Calculated properties

crystal & symmetry & theory & R at λ = 450 nm [%] & R at λ = 550 nm [%] & R at λ = 633 nm [%] & R at λ = 650 nm [%] \\
\hline
NiLuP & P6$_{3}$/mmc & r2SCAN meta-GGA & 30 & 48 & 51 & 50 \\